HSE06 run on ordered K₀.₇₅Na₀.₂₅NbO₃ (Im3̄m), (111) in-plane biaxial strain of -1.2% finished: calculated direct band gap = 2.890 eV
HSE06 run on La₅AgS₈ (I4̄), (100) in-plane biaxial strain of +1.6% finished: calculated direct band gap = 2.763 eV, energy relative to the unstrained structure = 3.729 meV per atom, mean in-plane stress σ_∥ (positive = tensile) = 1.727 GPa
BEEF-vdW run on NbNiSi (P4/nmm) finished: mean density of states in a window of roughly ±0.2 eV centred on E_F = 0.818 states/eV per atom, relative energy E_rel (reference: Pnma structure) = 39.48 meV per atom
LDA (VWN) run on ordered GeSe₀.₂₅Te₀.₇₅ (Pm), +1.6% strain along the [100] axis, no transverse cell relaxation finished: calculated band-gap energy = 0.26 eV
HISS run on Co5Al (P4/mmm) finished: magnetization M = 1.44 Bohr magnetons per atom
PBEsol run on LaZn₂Si₂N (Cmmm), same cell size and shape as LaMn₂Si₂N finished: mean density of states in a window of roughly ±0.4 eV centred on E_F = 0.418 states/eV per atom
HSE06 run on ordered MnAl₀.₅Ga₀.₅ (P4/mmm) (remark: doubtful) finished: elastic modulus C44 = 45.69 GPa, ν (Hill average) = 0.216, v_L (polycrystal) = 4.915 km/s, isotropic aggregate V_S = 2.956 km/s, Debye temperature from elastic constants = 386.8 K
r2SCAN run on Pt₂Ir₃Al₅ (P4/mmm) finished: formation energy = -1.03 eV per atom
LDA (VWN) run on YPt₃ (Pm3̄m), same cell size and shape as YSn₃ finished: mean density of states in a window of roughly ±0.2 eV centred on E_F = 1.117 states/eV per atom
MS1 run on Li₃NiH₆ (C2/m), same cell size and shape as Li₃RhH₆ finished: mean density of states in a window of roughly ±0.2 eV centred on E_F = 0.265 states/eV per atom
r2SCAN+D3(BJ) run on ordered WVS₀.₅Te₃.₅ (P3m1) finished: formation energy = -0.32 eV per atom
r2SCANh run on In₃AlGa₂As₃Sb₃ (P31m) finished: calculated direct band gap = 0.601 eV
PBEsol+SOC run on Ni₂FeGaN (P4/mmm) finished: mean density of states in a window of roughly ±0.2 eV centred on E_F = 0.332 states/eV per atom, maximum atom-resolved spin moment = 1.915 Bohr magnetons, maximum absolute m_orb over all atomic sites = 0.041 Bohr magnetons
LDA (VWN) run on Ba₃ZnP₂O (P4/mmm), 4.5 GPa (remark: doubtful: the gap is so narrow that the bands may be crossed or inverted) finished: calculated direct band gap = 0.171 eV
mBJ run on ordered Sn₀.₇₅Ge₀.₂₅Te (P2/c), uniaxial strain ε = -1.5% along [001] finished: photon energy at which the absorption coefficient reaches 10 μm⁻¹ = 0.844 eV, reflectivity R(λ = 589 nm) = 71.20 %, n(589 nm) = 3.420, extinction coefficient k at 589 nm = 5.289, n(193 nm) = 1.400, extinction coefficient k at 193 nm = 1.801
r2SCAN run on CuCl₂, 2D sheet finished: magnetization M = 0.33 Bohr magnetons per atom
r2SCAN run on Hf₈Zn (I4/mmm), 1 GPa finished: unit cell dimension a = 9.393 Å, lattice constant c = 4.303 Å, density ρ = 13.06 g/cm^3, average distance from each atom to its closest neighbor = 3.083 Å, d_min(Zn–first shell) = 3.079 Å, maximum distance from Zn to its first-shell neighbors = 3.129 Å
HSE06 run on Sc₂GaSb (Cmcm), uniaxial strain ε = -2.4% along [001] finished: mean density of states in a window of roughly ±0.2 eV centred on E_F = 0.341 states/eV per atom
r2SCAN run on SbSeO (I4/mmm) finished: volume per atom = 19.2 Å³/atom
PBEsol+SOC run on Sr₂CrTaO₆ (I4/m) (remark: not the ground state) finished: magnetization M = 0.30 Bohr magnetons per atom
HSE06 run on Ga₂TeSe₄ (I4/m), uniaxial strain ε = +2% along [001] finished: unit cell dimension a = 7.649 Å, lattice constant c = 6.579 Å, density ρ = 5.030 g/cm^3, average distance from each atom to its closest neighbor = 2.494 Å, d_min(Ga–first shell) = 2.440 Å, maximum distance from Ga to its first-shell neighbors = 2.440 Å
PBEsol run on Ti₃Ni₂Cu (P3̄m1) finished: formation energy = -0.27 eV per atom
sX-LDA run on Al₂InAs₃ (Cmc2₁) finished: calculated band-gap energy = 1.63 eV
PBEsol+DMFT run on Ti₂Nb₂CrN₅ (R3̄m), 29% unlike-species pairs, R3̄m ordering finished: largest local d moment surviving at long times in the paramagnet = 2.005 Bohr magnetons, maximum short-time (τ = 0) d-shell moment = 2.504 Bohr magnetons
PET-OMat-S (machine-learned potential) run on Au2Ga (Fm-3m) finished: formation energy = -0.14 eV per atom
r2SCAN run on Pd₂Co₁₃ (P1̄) finished: mean density of states in a window of roughly ±0.4 eV centred on E_F = 0.842 states/eV per atom, electron spin polarization in an energy window around E_F = -70.19 %, maximum atom-resolved spin moment = 1.993 Bohr magnetons
PET-OMat-S (machine-learned potential) run on LaTiP₂ (R3̄m) finished: formation energy = -1.27 eV per atom
MS-PBEl run on Sc₂S₃ (Fddd), (001) in-plane biaxial strain of +2.4% finished: calculated band-gap energy = 1.48 eV [expt.: unstrained Sc2S3 (Fddd): band gap 2.8 eV]
PBEsol run on Au5NiBi (P4/mmm) finished: mean density of states in a window of roughly ±0.2 eV centred on E_F = 0.527 states/eV per atom
MACE-MPA-0 (machine-learned potential) run on MgCa (Pm3̄m) finished: v_L (polycrystal) = 5.108 km/s, isotropic aggregate V_S = 2.976 km/s, Debye temperature from elastic constants = 312.2 K
rVV10 run on body-centered cubic Ar finished: electron effective mass m* = 0.54 m_0 [expt.: Ar (solid, Fm-3m): electron mass 0.45 m_e (from Wannier series of CH3I impurity, impurity exciton spectra)]
MACE-MPA-0 (machine-learned potential) run on delafossite YCuO₂ (R3̄m) finished: elastic modulus C44 = 20.70 GPa, ν (Hill average) = 0.357